At the GGA-PBEsol level, monoclinic ZnCu2Si2 (C2/m) (+1% (001) biaxial strain) (remark: doubtful) shows an energy relative to the unstrained cell of 0.794 meV/atom.